DFT results

CsNaTe (space group P4/nmm, tetragonal), Cs-on-Na antisite (Cs_Na) / r2SCAN+rVV10 with HSE06 band edges / zero phonon line (electron capture at charge +1) 2.72 eV / relaxation energy (electron capture at charge +1) 0.46 eV / mean phonon energy (electron capture at charge +1) 12 meV / lower bound on the Huang Rhys factor (electron capture at charge +1) 39.6 / classical barrier to nonradiative capture (electron capture at charge +1) 2.78 eV / emission peak if radiative (electron capture at charge +1) 2.26 eV
Bi2TeO6 (space group Cmce, orthorhombic), vacancy on the Bi sublattice (V_Bi) / r2SCAN with HSE06 band edges (remark: further charges may be stable; By its imaginary polar vibration the perfect crystal would distort at 0 K, and these numbers are for the undistorted form) / zero phonon line (hole capture at charge 0) 1.73 eV / relaxation energy (hole capture at charge 0) 1.19 eV / mean phonon energy (hole capture at charge 0) 42 meV / classical barrier to nonradiative capture (hole capture at charge 0) 0.06 eV
sinoite (Si2ON2), Ga on the Si site (Ga_Si) / r2SCAN with HSE06 band edges (remark: further charges may be stable) / zero phonon line (electron capture at charge 0) 5.18 eV / relaxation energy (electron capture at charge 0) 0.99 eV / mean phonon energy (electron capture at charge 0) 92 meV / lower bound on the Huang Rhys factor (electron capture at charge 0) 10.8 / classical barrier to nonradiative capture (electron capture at charge 0) 4.42 eV / emission peak if radiative (electron capture at charge 0) 4.19 eV
CuAu-ordered GaAlAs2 (space group P-4m2), interstitial As / HSE06 / zero phonon line (electron capture at charge 0) 1.01 eV / relaxation energy (electron capture at charge 0) 0.22 eV / mean phonon energy (electron capture at charge 0) 32 meV / lower bound on the Huang Rhys factor (electron capture at charge 0) 7.0 / classical barrier to nonradiative capture (electron capture at charge 0) 0.70 eV / emission peak if radiative (electron capture at charge 0) 0.78 eV
Mg2SnGeP4 (space group I-4, tetragonal), vacancy on the Mg sublattice (V_Mg), site 2a at 0 0 0 / r2SCAN with HSE06 band edges / zero phonon line (electron capture at charge -1) 1.28 eV / relaxation energy (electron capture at charge -1) 0.27 eV / mean phonon energy (electron capture at charge -1) 25 meV / lower bound on the Huang Rhys factor (electron capture at charge -1) 11.1 / classical barrier to nonradiative capture (electron capture at charge -1) 0.93 eV / emission peak if radiative (electron capture at charge -1) 1.01 eV
K-phase YSiO2N (space group C2/c, monoclinic), vacancy on the Si sublattice (V_Si), site 8f at 0.22 0.46 0.12 / r2SCAN with HSE06 band edges (remark: further charges may be stable; By its imaginary polar vibration the perfect crystal would distort at 0 K, and these numbers are for the undistorted form) / zero phonon line (electron capture at charge -1) 2.89 eV / relaxation energy (electron capture at charge -1) 1.45 eV / mean phonon energy (electron capture at charge -1) 97 meV / lower bound on the Huang Rhys factor (electron capture at charge -1) 14.9 / classical barrier to nonradiative capture (electron capture at charge -1) 0.36 eV / emission peak if radiative (electron capture at charge -1) 1.44 eV
SrAl2Sb2O7 (space group R32, rhombohedral), Te on the Sb site (Te_Sb) / r2SCAN with HSE06 band edges / zero phonon line (hole capture at charge 0) 3.16 eV / relaxation energy (hole capture at charge 0) 1.21 eV / mean phonon energy (hole capture at charge 0) 56 meV / lower bound on the Huang Rhys factor (hole capture at charge 0) 21.5 / classical barrier to nonradiative capture (hole capture at charge 0) 0.79 eV / emission peak if radiative (hole capture at charge 0) 1.96 eV
HfZrO4 (space group P21), F on O's site, site 2a at 0.43 0.14 0.37 / r2SCAN with HSE06 band edges / zero phonon line (hole capture at charge 0) 4.94 eV / relaxation energy (hole capture at charge 0) 0.79 eV / mean phonon energy (hole capture at charge 0) 70 meV / lower bound on the Huang Rhys factor (hole capture at charge 0) 11.4 / classical barrier to nonradiative capture (hole capture at charge 0) 5.42 eV / emission peak if radiative (hole capture at charge 0) 4.15 eV